Simulation summary

1. TaPd5Cu2 (space group I4/mmm): r²SCAN imaginary part of the interband dielectric function at 3 eV 20, imaginary part of the interband dielectric function at 5 eV 6.1
2. Y3Ni7B2 (space group P63/mmc): r²SCAN hyperbolic window width 0.00 eV, average imaginary part of the interband relative permittivity (800–2500 nm) 45
3. LaInMo₂O₈ (space group P3̄m1): r2SCAN+U mean atomic volume 20.5 Å³/atom
4. C₆H₁₀O₅ (space group C2): HSE calculated electronic band gap 5.99 eV
5. K3AgSn3Se8 (space group P4/nbm): r2SCAN+rVV10 elastic constant C11 36.4 GPa, elastic constant C12 10.7 GPa, elastic constant C13 13.0 GPa, elastic constant C33 63.2 GPa, elastic constant C44 10.3 GPa, elastic constant C66 11.4 GPa
6. HfNbFeSi₂ (space group C2/m): r²SCAN size of the spin moment per iron atom with spin-orbit interaction included 1.22 Bohr magnetons
7. YSc₂S₂ (space group R3̄m): r²SCAN Re(ε) at 633 nm -6.0, optical dielectric constant (imaginary part, 633 nm) 10
8. Sr₂RhPd₃As₄ (space group P4̄m2): r²SCAN ⟨q_Bader⟩(Sr) 1.43 e, ⟨q_Bader⟩(Rh) -0.35 e, ⟨q_Bader⟩(Pd) -0.40 e, ⟨q_Bader⟩(As) -0.32 e